First-principles data

PBEsol on HSE06 geometries run on 4H-SiC (space group P63mc, hexagonal), Mg_Si defect, 4H polytype, charge -1, spin 1/2, on the quasi-cubic site of Si, about Cs symmetry, nucleus: C with 4 Si at 1.87 to 1.90 Å, 5.92 Å from the atom with the most spin, mean of 2 alike (remark: a mean over unlike nuclei or directions) finished: isotropic ¹³C hyperfine coupling constant = 2.07 MHz, ¹³C anisotropic hyperfine parameter b (A∥ = a + 2b) = 3.34 MHz, Voronoi spin population of the atom = 0.029 electrons